Simulation summary

LAK on r²SCAN geometries run on a-InGaZnO₄ obtained at a quenching rate of 3 K ps⁻¹, Ga atom (bonded to 4 O; to 5 O without the defect; 3.81 Å from the defect) at an O vacancy holding one H (charge +1; as H on metal; the missing O was bonded to 2 In and 1 Ga; nearest metals Ga at 1.9 Å, In at 2.0 Å, In at 2.4 Å, Ga at 3.3 Å and Zn at 3.4 Å) (remark: such values missed their lab check; a learned potential made the glass) finished: ⁷¹Ga C_Q = 18.9 MHz
r²SCAN run on alpha-Al₂O₃, Wᵢ, energetically preferred configuration in each charge state (remark: not checked against measurements) finished: (2+/+) thermodynamic transition level above the valence band edge = 4.70 eV, rate of change with pressure of ET − EV for the (+2/+1) level = -8 meV/GPa, rate of change with pressure of EC − ET for the (+2/+1) level = 58 meV/GPa
HISS run on baddeleyite-type HfO₂, As_Hf, M_tot = 0 μ_B at q = +1, M_tot = 1 μ_B at q = 0 (remark: one charge is never the lowest (negative U)) finished: generalized coordinate change ΔQ, charge states +1/0 = 5.26 amu^½ Å, largest single-atom relaxation between charge states +1 and 0 = 0.56 Å
r²SCAN+rVV10 run on hydroxylated α-cristobalite SiO₂(101) (single silanols, 4.9 OH/nm²), band of the bend of OH bonded to Si (the lower in wavenumber of 2 such; 2 modes per cell) at the reacting site after the step Hf-O-H* + HfCl4 → Hf-O-HfCl3* + HCl (earlier: HfCl4 binds at O-H and loses Cl as HCl, then H2O replaces the grafted group's Cl with OH, releasing HCl (three times)), computational cell 1.6 nm² in area (remark: the product may have lower forms; less sure, as it couples to atoms that were held) finished: participation of the named motion in the band = 78 %